{"formula": "B2BeO4", "sg": "No. 9", "xc": "DFT (r2SCAN)", "V/N [Å³ per atom]": 7.1}
{"formula": "In2TeSe5", "sg": "P1", "xc": "r²SCAN+rVV10", "V/N [Å³ per atom]": 28.3}